Within HSE06, an N vacancy with added 2 H near the interface of Al2O3 on GaN(0001) (0.9 Å into the GaN from interface 2, the N face, (000-1), of GaN against Al2O3) (remark: one site in one model; one charge is only metastable; this method missed its lab check) is found to have a transition level above valence band of GaN (+1/0) of 3.52 eV and a transition level above valence band of GaN (+1/-1) of 3.29 eV. V_O near the Al$_{2}$SiO$_{5}$/GaN(0001) interface (5.0 Å into a-Al$_{2}$SiO$_{5}$ from interface 1, Ga-face GaN(0001)/a-Al$_{2}$SiO$_{5}$, site bonded to 2 Al and 1 Si) was studied in HSE06 (remark: one site in one model; not converged with the cell's size; a lower structure may be missing; this method missed its lab check), where its transition level above valence band of GaN (+2/0) equals 2.67 eV, its transition level below conduction band of GaN (+2/0) equals 0.54 eV, its transition level above valence band of amorphous Al2SiO5 (+2/0) equals 3.53 eV and its transition level below conduction band of amorphous Al2SiO5 (+2/0) equals 2.19 eV. substitutional N on the O site near the interface of SiO$_{2}$ on the polar faces of GaN (SiO$_{2}$/GaN interface #1 (Ga-polar, (0001)), 2.3 Å on the amorphous SiO$_{2}$ side, bonded to 2 Si) was studied in HSE06 (remark: one site in one model; this method missed its lab check), where its transition level above valence band of GaN (+1/0) equals 0.31 eV, its transition level below conduction band of GaN (+1/0) equals 2.90 eV, its transition level above valence band of amorphous SiO2 (+1/0) equals 1.36 eV, its transition level below conduction band of amorphous SiO2 (+1/0) equals 6.11 eV, its transition level above valence band of GaN (0/-1) equals 1.94 eV and its transition level below conduction band of GaN (0/-1) equals 1.27 eV. Within TASK, an N vacancy near the interface of Si3N4 on GaN(1-100) (5.2 Å into the amorphous Si3N4 from interface 2, at a site bonded to 3 Si) (remark: one site in one model; one charge is only metastable; the same calculation in HSE06 missed its lab check) is found to have a transition level above valence band of GaN (+1/0) of 3.79 eV, a transition level above valence band of GaN (+1/-1) of 3.95 eV and a transition level above valence band of GaN (0/-1) of 4.11 eV. Within r2SCAN, interstitial H near the interface of HfO2 on GaN(0001) (5.1 Å into the GaN from interface 2, the N face, (000-1), of GaN against HfO2, bonded to 1 N at charge +1, bonded to 3 Ga at charge -1) (remark: one site in one model; a metastable level in HSE06; the same calculation in HSE06 missed its lab check) is found to have a transition level above valence band of GaN (0/-1) of 1.29 eV. Within TASK, V_Ga close to the coherent Al$_{0.5}$Ga$_{0.5}$N/GaN(0001) heterointerface, Al$_{0.5}$Ga$_{0.5}$N strained to GaN (depth 1.6 Å in Al$_{0.5}$Ga$_{0.5}$N from interface 1, GaN Ga-face (0001) contacting Al$_{0.5}$Ga$_{0.5}$N, bonded to 4 N) (remark: one site in one model; one charge is only metastable; the defect moves or rebonds away from this site; the same calculation in HSE06 missed its lab check) is found to have a transition level above valence band of GaN (+3/0) of -0.03 eV. Si on Ga's site with added H near the interface of pseudomorphic Al0.25Ga0.75N on GaN(0001) (3.6 Å into the GaN from interface 1, the Ga face, (0001), of GaN against Al0.25Ga0.75N) was studied in TASK (remark: one site in one model; a metastable level in HSE06; the passivant doesn't stay bonded at the defect; the same calculation in HSE06 missed its lab check), where its transition level above valence band of GaN (+1/0) equals 0.76 eV.